{"compound": "WSiC2", "space_group": "P3m1", "system": "neutral W vacancy, 36-atom cell, from the pure elements", "method": "DFT (LDA)", "remark": "doubtful: it includes the strain energy of another functional's geometry", "defect formation energy [eV]": 3.33}
{"compound": "Ga3AlSb4", "space_group": "Cm", "system": "neutral Sb vacancy (site 1 of 6), 32-atom cell, from the pure elements", "method": "AM05", "remark": "doubtful: it includes the strain energy of another functional's geometry", "defect formation energy [eV]": 2.69}
{"compound": "Al4PAs3", "space_group": "Amm2", "system": "neutral As vacancy (site 2 of 2), 32-atom cell, from the pure elements", "method": "SevenNet-0 (machine-learned potential)", "defect formation energy [eV]": 3.37}
{"compound": "gold(I) oxide in the cuprite structure", "system": "point defect V_O^0, supercell size: 24 atoms, chemical potential limit: Au-rich", "method": "DFT-r2SCAN", "defect formation energy [eV]": 0.31}
{"compound": "3C-SiC", "space_group": "F-43m", "system": "neutral Li interstitial, 54-atom cell, Si-rich", "method": "DFT-PBE", "remark": "doubtful", "defect formation energy [eV]": 1.71}
{"compound": "BiCl", "space_group": "C2/m", "system": "neutral Cl vacancy (site 2 of 2), 24-atom cell, Cl-rich", "method": "rVV10", "remark": "doubtful", "defect formation energy [eV]": 2.45}
{"compound": "Si2CGe", "space_group": "No. 8", "system": "point defect V_Ge^0 (site 3 of 3), 36-atom cell, chemical potentials of the pure elements", "method": "SevenNet-l3i5 (machine-learned potential)", "remark": "doubtful: it relaxed to a cell whose proportions differ from the given one's by over 8%", "defect formation energy [eV]": 0.75}
{"compound": "LiZn", "space_group": "P4/mmm", "system": "neutral Zn vacancy, 32-atom cell, Zn-rich", "method": "DFT-PBEsol", "defect formation energy [eV]": 0.41}
{"compound": "Al8Se7S", "space_group": "No. 8", "system": "point defect V_Se^0 (site 3 of 7), 32-atom cell, chemical potentials of the pure elements", "method": "MACE-MPA-0+D3(BJ) (machine-learned potential)", "defect formation energy [eV]": 3.20}
{"compound": "Ga3PO7", "space_group": "R3m", "system": "neutral O interstitial, 33-atom cell, from the pure elements", "method": "DFT (LDA)", "remark": "doubtful: it includes the strain energy of another functional's geometry", "defect formation energy [eV]": 1.39}
{"compound": "TaNb5N6", "space_group": "Pmm2", "system": "neutral Nb vacancy (site 1 of 3), 24-atom cell, from the pure elements", "method": "SevenNet-l3i5 (machine-learned potential)", "defect formation energy [eV]": 3.38}
{"compound": "BaPtSb", "space_group": "No. 187", "system": "point defect V_Sb^0, 24-atom cell, chemical potentials of the pure elements", "method": "DFT-PBEsol", "defect formation energy [eV]": 2.96}
{"compound": "Zr4Al2CN", "space_group": "No. 164", "system": "point defect Zr_Al^0, 32-atom cell, chemical potentials of the pure elements", "method": "PET-OMat-S (machine-learned potential)", "defect formation energy [eV]": 0.89}
{"compound": "fergusonite yttrium niobate", "system": "point defect V_O^0 (3-fold site), 24-atom cell, chemical potentials of the pure elements", "method": "r2SCAN+rVV10", "defect formation energy [eV]": 6.55}
{"compound": "SnGeSSe3", "space_group": "P3m1", "system": "neutral S-on-Sn antisite, 24-atom cell, from the pure elements", "method": "PET-MAD-S 1.6+D3(BJ) (machine-learned potential)", "defect formation energy [eV]": 2.67}
{"compound": "beta-NaFeO2-type magnesium silicon nitride", "system": "point defect V_Si^0, 32-atom cell, chemical potentials of the pure elements", "method": "DFT (LDA)", "remark": "doubtful: it includes the strain energy of another functional's geometry", "defect formation energy [eV]": 12.53}
{"compound": "Pb3HgSeTe3", "space_group": "Amm2", "system": "neutral Pb-on-Se antisite, 32-atom cell, from the pure elements", "method": "DFT-r2SCAN", "defect formation energy [eV]": 2.06}
{"compound": "Ga3AlN2As2", "space_group": "P3m1", "system": "neutral As vacancy (next to 3 Al and 1 Ga), 32-atom cell, from the pure elements", "method": "PET-OMAD-S (machine-learned potential)", "defect formation energy [eV]": 1.39}
{"compound": "phenacite-type germanium nitride", "system": "point defect V_Ge^0, supercell size: 28 atoms, chemical potential limit: N-rich", "method": "WC", "remark": "doubtful: it includes the strain energy of another functional's geometry", "defect formation energy [eV]": 9.09}
{"compound": "PtNiAl2", "space_group": "No. 139", "system": "point defect Ni_Al^0 (site 2 of 2), 32-atom cell, chemical potentials of the pure elements", "method": "DFT-PBEsol", "defect formation energy [eV]": 1.24}
{"compound": "zinc-blende gallium antimonide", "space_group": "No. 216", "system": "point defect Sb_Ga^0, supercell size: 32 atoms, chemical potential limit: Sb-rich", "method": "DFT-PBE", "remark": "doubtful", "defect formation energy [eV]": 1.14}
{"compound": "GeSi3C3Sn", "space_group": "P3m1", "system": "neutral Si vacancy (site 1 of 3), 32-atom cell, from the pure elements", "method": "DFT (LDA)", "defect formation energy [eV]": 4.11}
{"compound": "rock-salt indium nitride", "space_group": "No. 225", "system": "point defect H_i^0, supercell size: 32 atoms, chemical potential limit: In-rich", "method": "DFT (LDA)", "defect formation energy [eV]": 0.71}
{"compound": "SnSi5", "space_group": "No. 119", "system": "point defect F_i^0, supercell size: 30 atoms, chemical potential limit: Si-rich", "method": "DFT-PBEsol", "defect formation energy [eV]": -1.63}